DFT results

## Ta₂Nb₂Pt (Cm, monoclinic), under uniaxial strain of +3.6% in the [010] direction
DFT-PBEsol results
mean atomic volume: 17.2 Å³/atom

## Zr₂W₃N₅ (P-6m2, hexagonal), keeping the Ti₂W₃N₅ lattice
DFT (r2SCAN) results
ab-plane electron-phonon resistivity at 300 K: 25.47 micro-ohm cm
c-axis resistivity due to electron-phonon scattering at 300 K: 93.42 micro-ohm cm
electron-phonon coupling constant λ: 0.386
electron mean free path λ (300 K): 6.694 nm

## TiNbCN (P21/m)
PBEsol+DMFT results
largest local d moment surviving at long times in the paramagnet: 0.037 μ_B
maximum equal-time d-shell moment: 1.635 μ_B
quasiparticle mass enhancement: 1.097

## Ti₃MoCo₂ (Fmm2, orthorhombic)
DFT (r2SCAN) results
volumetric mass density: 6.975 g/cm3
avg. NN distance rNN: 2.500 Å
a: 4.955 Å
cell parameter along the b axis: 8.536 Å
c: 8.047 Å
average Ti-site bond length (15 nearest neighbors): 2.896 Å

## Cs₂AuCdI (P4/nmm, tetragonal), pressure: 6 GPa
HSEsol+SOC results
remark: doubtful
D(E) averaged from about 0.2 eV below to about 0.2 eV above EF: 0.207 states/eV per atom

## Ag₃PdNi (P2/m, monoclinic), pressure: 16 GPa
DFT (LDA) results
D(E) averaged from about 0.2 eV below to about 0.2 eV above EF: 0.514 states/eV per atom

## Ag₃Si₂ (R-3m, rhombohedral)
DFT-PBEsol results
E_form: 0.18 eV per atom

## Fr₂K₂OBr₂ (I4/mmm, tetragonal), keeping the Fr₂K₂OI₂ lattice
DFT (r2SCAN) results
remark: without LO-TO splitting
highest optical phonon frequency at Γ: 272 cm⁻¹

## Zr₄PtZn (Cmmm, orthorhombic)
DFT (r2SCAN) results
remark: doubtful: two programs disagree under PBEsol
cell parameter along the b axis: 11.40 Å

## Pb₃Zn₂Se₅ (R3m, rhombohedral), (0001) in-plane biaxial strain of +1%
hybrid DFT (HSE06) results
theoretical minimum vertical band gap: 1.277 eV

## SrNiSn₃ (I4mm, tetragonal)
hybrid DFT (HSE06) results
E_form: -0.45 eV per atom

## ordered Sn₀.₂Ge₀.₈ (R3m, rhombohedral), pressure: 3 GPa
DFT (r2SCAN) results
softest optical mode frequency at q = 0 (negative if unstable): 37.89 cm⁻¹

## InGaTe₃ (Cmc2₁, orthorhombic)
r2SCAN+D3(BJ) results
remark: without LO-TO splitting
highest optical phonon frequency at Γ: 231 cm⁻¹

## CsRbLi2Cl4 (Amm2)
DFT-PBEsol results
conduction-band effective mass: 0.43 mₑ

## MoCo2Al3 (P4/mmm)
DFT (LDA) results
remark: without LO-TO splitting
highest optical phonon frequency at Γ: 410 cm⁻¹

## GaAl₂P₂As (P3m1, trigonal), pressure: 2 GPa
DFT-PBEsol results
softest optical mode frequency at q = 0 (negative if unstable): 64.15 cm⁻¹
κl,avg (300 K): 38.94 W m⁻¹ K⁻¹
κ_lat ⊥ c at 300 K: 43.07 W m⁻¹ K⁻¹
c-axis lattice thermal conductivity at 300 K: 30.69 W m⁻¹ K⁻¹
orientation-averaged phonon thermal conductivity at 300 K for isotopically pure material: 39.48 W m⁻¹ K⁻¹

## BaMg₂S₃ (Immm, orthorhombic)
DFT (r2SCAN) results
hole conductivity effective mass (directional harmonic mean): 0.541 mₑ

## Cs₂LiInI₄ (P2/m, monoclinic)
CAM-B3LYP results
theoretical minimum vertical band gap: 6.161 eV

## ErRh₂PtB (P4/mmm, tetragonal)
DFT-PBEsol results
E_form: -0.78 eV per atom

## Ca₂O₂Cl₃ (C2/m, monoclinic), under uniaxial strain of -1% in the [100] direction
DFT (r2SCAN) results
remark: without LO-TO splitting
highest optical phonon frequency at Γ: 1157 cm⁻¹

## TlAlPAs (R3m, rhombohedral)
DFT (r2SCAN) results
E_form: -0.25 eV per atom

## CdCuOS (P4/nmm, tetragonal), (100) plane strained biaxially by +1.5%, remaining dimensions unchanged
hybrid DFT (HSE06) results
softest optical mode frequency at q = 0 (negative if unstable): -66.57 cm⁻¹

## FeSi-type MnSi, (001) plane strained biaxially by +2.25%, remaining dimensions unchanged
v2-sregTM results
D(E) averaged from about 0.2 eV below to about 0.2 eV above EF: 0.621 states/eV per atom
degree of spin polarisation around EF: 11.03 %
highest spin magnetic moment among all atomic sites: 2.041 μ_B
experiment: unstrained MnSi (B20, P213): ordered moment 0.4 μB (for Mn, approximate, helical ordered state)

## PbF3 (Fm-3m)
DFT-PBEsol results
average high-frequency dielectric constant: 3.140
orientationally averaged refractive index in the long-wavelength limit: 1.772
birefringence Δn (ne − no): 0.000
softest optical mode frequency at q = 0 (negative if unstable): -33.51 cm⁻¹